[PBEsol + Boltzmann transport with a constant relaxation time] La5Ru2 [C2/c], r2SCAN structure, axes b < c < a (remark: the same calculation in r2SCAN missed its lab check on Hall coefficients for a constant mean free path): orientation-averaged normal Hall coefficient at 295 K (low field, negative for n-type conduction) = -2.03 ×10⁻¹⁰ m³/C
[transition-state theory on optB88-vdW//r²SCAN+rVV10 (no better than guessing on published processes)] clean TiN(100) vs. a-SiO2 with 4.1 OH/nm², initial uptake of MoCl5 after the inhibitor pivalic acid (100 Pa; a full layer wherever it stays), at 10 Pa precursor (remark: r2SCAN+rVV10 missed its lab check on sticking probabilities; first steps on ideal surfaces, not a film's selectivity; one patch of a glass that a learned potential made; the limits are for a further step that takes 1 s or no time; the slab has a lower form; this approach missed its lab check on selectivity; uptake on TiN(100) may be too low): lower limit of lg(r_TiN(100)/r_SiO2) at 250 °C = -26.5, upper limit of lg(R_TiN(100)/R_SiO2) at T = 250 °C = 12.3
[r²SCAN] a-In-Ga-O (cation ratio In:Ga = 2:1), O atom (bonded to 2 In and 2 Ga; 3.90 Å from the defect) at interstitial H (charge +1; as a hydroxyl; nearest metals In at 2.5 Å, In at 2.6 Å, Ga at 2.6 Å, In at 2.6 Å and In at 2.7 Å) (remark: not checked against measurements; a learned potential made the glass; without the cell's charged background, about 0.2 eV higher per unit of positive charge; with the core hole its sign may differ): initial-state O 1s core-level binding energy shift relative to the O average in the defect-free film = 0.33 eV, initial-state contribution to the O 1s binding energy shift, referenced to the same atom with no defect present = 0.21 eV
[rev-vdW-DF2] bare Mo(110) substrate, ordered monolayer of the amine C4H11N (R-NH2 → RNH2*, R = butyl), Γ = 4.09 molecules nm⁻², 2/cell (remark: this kind of calculation missed its lab check; such changes were mostly too negative): WF shift vs. uncoated substrate = -2.50 eV
[ωB97M-V//r²SCAN+rVV10] non-crystalline SiO2 with 4.1 surface OH groups per square nanometer, reaction O-H* + CCTBA → O-Co2(CO)6(C6H10·H)* (CCTBA = dicobalt hexacarbonyl tert-butylacetylene), lateral cell area: 1.45 nm² (remark: not checked against measurements; its electronic state is in doubt; one patch of a glass that a learned potential made; the reference surface relaxed to a lower form; the slab has a lower form): reaction energy from the separated reactants to the adsorbed products = -0.64 eV
[PBEsol ΔSCF on r²SCAN+rVV10 geometries] bare RuAl(110), C atom (bonded to H, N and C, and to Al and Ru of the surface) of intact adsorbed pyridine, coverage 1.00 per nm² (remark: not checked against measurements): core-level C 1s binding-energy shift (relative to C bonded to H, N and C in gaseous pyridine, after adding the adsorbate-free surface's work function) = -1.48 eV
[HSE06-D3(BJ)//r²SCAN+rVV10] Cl-terminated m-HfO2(-111) (9.2 Cl nm⁻²), reaction Hf* + 4 Cl* + Htfac(g) → Hf vacancy + HfCl3(tfac)(g) + HCl(g) (tfac = trifluoroacetylacetonate) at a top Hf atom (originally bonded to 4 O and 3 Cl), lateral cell area of 1.31 nm² (remark: r2SCAN+rVV10 missed its lab check on which materials etch; includes the strain of a crowded layer; may include a rearrangement of the surface): overall reaction energy per atom removed = 1.63 eV
[r²SCAN] amorphous mixed oxide of indium, gallium and zinc in the atomic proportions 10:1:1, In atom (bonded to 6 O; 2.89 Å from the defect) at interstitial H (charge +1; as a hydroxyl; nearest metals In at 2.5 Å, In at 2.6 Å, In at 2.6 Å, In at 2.9 Å and In at 3.1 Å) (remark: not checked against measurements; a learned potential made the glass; without the cell's charged background, about 0.2 eV higher per unit of positive charge; with the core hole its sign may differ): initial-state In 1s core-level binding energy shift relative to the In average in the defect-free film = -0.16 eV, initial-state contribution to the In 1s binding energy shift, referenced to the same atom with no defect present = 0.21 eV
[transition-state theory on rev-vdW-DF2//r²SCAN+rVV10] clean cobalt (0001) surface, reaction [C2H5O]* + Hf(NMe2)4 → NMe2* + [C2H5O]Hf(NMe2)3 (Hf(NMe2)4 = tetrakis(dimethylamido)hafnium) at a full inhibitor layer of ethanol (bound by EtOH → C2H5O* + ½ H2; 5.4 per nm²), 1.47 nm² periodic slab, gas held at 10 Pa (remark: not checked against measurements; an unconfirmed saddle; the separated products may be too high; with estimated vibrations): log10(net TOF / s⁻¹) at 150 °C, without competing reactions = -28.0, log10(net TOF / s⁻¹) at 250 °C, without competing reactions = -23.7, log10(net TOF / s⁻¹) at 350 °C, without competing reactions = -20.7
[HSE06 on r²SCAN geometries] amorphous mixed oxide of indium, gallium and zinc in the atomic proportions 5:1:3, Zn atom (bonded to 4 O at 1.91 to 2.04 Å), no defects, quench #4 (remark: such values missed their lab check; a learned potential made the glass): zinc-67 quadrupolar coupling C_Q = -21.2 MHz
[DD-RSH-CAM] ZnInGaO4 [R3m], Ca on Ga's site (remark: a lower state may be missing; a further charge may be stable; this method missed its lab check): minimum stable charge state = -1 e
[LAK on r²SCAN geometries] amorphous In-Ga oxide (In:Ga = 1:5), O atom (of a hydroxyl; neighbours Ga at 1.85 Å (which has 4 O), Ga at 1.97 Å (5 O); H at 1.019 Å; 1.02 Å from the defect) at interstitial H (charge -1; as a hydroxyl; nearest metals Ga at 2.5 Å, Ga at 2.5 Å, Ga at 2.7 Å, Ga at 3.0 Å and Ga at 3.1 Å) (remark: such values missed their lab check; a learned potential made the glass; metals trap two of the electrons, and in HSE06 such forms are almost never as stable as charge +1; includes a lasting rearrangement of the glass): ¹⁷O quadrupole coupling constant (C_Q) = 6.45 MHz, asymmetry η_Q of the quadrupole coupling tensor = 0.48
[RPBE ΔSCF on r²SCAN+rVV10 geometries] adsorbate-free Ru(0001), Si atom (in C4H12N2Si; bonded to 2 N, and to 2 Ru of the surface) of reacted SiH2(NMe2)2 (split into C4H13N2Si (on Ru) and H (on Ru)), coverage = 0.99/nm2 (remark: not checked against measurements; other products may be lower): core-level Si 2p3/2 binding-energy shift (relative to Si bonded to 2 H and 2 N in gaseous SiH2(NMe2)2, after adding the adsorbate-free surface's work function) = -1.29 eV
[r²SCAN+rVV10] NEt3 adsorbed on β-Si3N4(0001) with 6.0 NH2 and 6.0 NH per nm², not dissociated, surface concentration 0.67E14 cm-2 (remark: not checked against measurements): adsorption energy (negative if bound) = -0.57 eV
[r²SCAN] AlN, P substitutional on Al, defect charge -2, P relaxes away from the ideal site: P–N distance for the 2 nearest N atoms among the neighbors of P and of its initial site = 1.84 angstrom, k_stretch(P–N) for the 2 nearest N neighbouring P or its starting site = 8.8 eV/Å², distance r(P–N) to the 3rd nearest of the N atoms adjacent to P or to its site before relaxation = 2.64 angstrom, P–N stretching force constant for the 3rd nearest N among the neighbors of P and of its initial site = 1.6 eV/Å², P–N distance (4th nearest N among the neighbors of P and of its original site) = 2.86 angstrom, P–N bond-stretching force constant (4th closest N atom among the neighbours of P and of its original site) = 2.4 eV/Å²
[r²SCAN+rVV10] B- and P-doped silica glass with B:P:Si = 3:2:14 (simulated as Si28B6P4O75), one H2O molecule, at the bottleneck of one simulation cell, in a ring of 6 Si, 3 B, 1 P and 10 O atoms, centered 1.98 Å from the nearest atom of the unperturbed glass, shortest contact H–O 1.77 Å (remark: not checked against measurements; the glass is a bond-switching model): overall permeation barrier along the optimal minimum-energy path (MEP) through the glass, referenced to the isolated gas species = 0.06 eV, migration barrier from the lowest-energy site to the highest saddle point on the most favorable path through the glass = 0.79 eV, ZPE correction to the permeation barrier = 0.10 eV
[RPBE//rev-vdW-DF2] loss of one H atom from adsorbed CH2CHCH to the Al/Rh-terminated RhAl(110) surface, leaving CHCHCH* and H*: activation energy (E_a) relative to the adsorbed reactant state = 0.65 eV
[ωB97M-V/SMD//B3LYP-D4] aqueous cleavage of the Sn-O bond of Sn(OH)3-OIn(OH)2(H2O) (a cluster model of an oxide of In, Ga, Zn or Sn, such as IGZO or ITO) by HCl, 3 extra explicit H2O, [preassociated etchant] = 1 M, via initial coordination of the entering group to the metal (remark: this method missed its lab check; the change with temperature is unreliable; the metal has fewer neighbors than in many solids, so may react far more easily than its film; the metal may hold too few waters; ωB97M-V's barriers on metals are below measured ones; forms with a further bridge, which can be much lower, were left out): Gibbs energy of activation at 80 °C taken as the largest increase from the reactants or any preceding minimum = 64.8 kJ mol⁻¹, lg(k/s⁻¹) per bond from Eyring theory at 80 °C and c(preassociated etchant) = 1 mol/L = 3.3
[r²SCAN+rVV10] Cd-substituted polar orthorhombic Hf0.5Zr0.5O2 with Cd on 6.25% of cation sites and 3.12% of the O sites vacant to compensate it, stress-free, single Hf15Zr15Cd2O62 special quasirandom structure, collective polarization reversal through the Pbcm intermediate with oxygen crossing the cation planes: mean anion displacement relative to the cations = 0.685 angstrom, anion effective charge Z_eff averaged over its displacement = -2.00 e
[rev-vdW-DF2//r²SCAN+rVV10] hydroxylated rutile SnO2(110), with 4.7 terminal OH and 4.7 bridging OH per nm², after replacing 9.3 OH per nm² by Cl, removal of one surface atom as SnCl4(g), 1.29 nm² cell (remark: not checked against measurements; an upper bound; sensitive to the slab's thickness): lowest-energy removal cost among the sites examined, any ligands taken off the surface = 3.83 eV
[LAK with a full core hole on r²SCAN geometries] amorphous In-Ga-Zn oxide (In:Ga:Zn = 5:1:6), O atom (of a hydroxyl; neighbours Zn at 2.05 Å (which has 4 O), In at 2.10 Å (6 O), In at 2.54 Å (6 O); H at 0.971 Å; 0.97 Å from the defect) at interstitial H (charge +1; as a hydroxyl; nearest metals Zn at 2.2 Å, Zn at 2.5 Å, In at 2.6 Å, In at 2.7 Å and Ga at 2.9 Å), 1 eV broadening, energy scale calibrated to ZnO's measured peak (remark: such values missed their lab check; a learned potential made the glass): oxygen K-edge XAS onset (0.25 Mb cross-section threshold) = 533.41 eV, center of gravity of the O K-edge absorption from 528 to 548 eV = 538.97 eV, energy of the 1st of 2 peaks in the oxygen K-edge X-ray absorption spectrum = 535.4 eV, energy position of oxygen K-edge XANES peak 2 of 2 = 540.3 eV
[RPBE + Boltzmann transport] hcp Ca [#194]: phonon-limited electrical resistivity along a at 373 K = 10.3 micro-ohm cm, ρ_c(373 K), phonon-limited = 8.01 micro-ohm cm, average electrical resistivity over crystal directions at 373 K, phonon scattering only = 9.38 micro-ohm cm
[r²SCAN+rVV10] bare Cu(111), surface Cu atom (bonded to 9 Cu, and to C of the adsorbate; 0.1 Å above the adsorbate-free surface's top heavy atom) beside intact adsorbed CF3, coverage 1.14 per nm²: smallest bond length d(Cu–Cu) = 2.53 angstrom, maximum bond distance r_max(Cu–Cu) = 2.56 angstrom, surface–adsorbate Cu–C bond length = 1.97 angstrom
[r²SCAN+rVV10] monoclinic P21/c ZrO2 with 12.5% cation-site Sc doping and 3.12% of O sites vacant for charge compensation, zero external stress, random alloy modelled by one Zr28Sc4O62 SQS (remark: not checked against measurements; the polar phase is strongly distorted): energy referenced to the polar Pca21 structure = -28.2 meV per formula unit